First-principles data

When the (010) surface of PtNi2 in Cmcm (11.0 Å film) is calculated with MS-B86bl, the WF is 5.16 eV.

When a Si(010) slab in No. 11 (hydrogen-terminated film, 9.6 Å thick) is calculated with r2SCAN+rVV10, the CBM depth below vacuum is 3.22 eV.